## underdense amorphous InGaZnO4 of density 5.53 g/cm³, O atom (bonded to 1 In, 1 Ga and 1 Zn; 3.97 Å from the defect) at an O vacancy holding two H (charge 0; as two H on metals; the missing O was bonded to 2 In and 1 Zn; nearest metals In at 2.0 Å, Zn at 2.1 Å, In at 2.1 Å, Zn at 3.6 Å and Zn at 3.6 Å)
r2SCAN results
remark: not checked against measurements; a learned potential made the glass; with the core hole its sign may differ
initial-state O 1s core-level binding energy shift relative to the O average in the defect-free film: 0.48 eV
change in the atom's initial-state O 1s binding energy on introducing the defect: 0.07 eV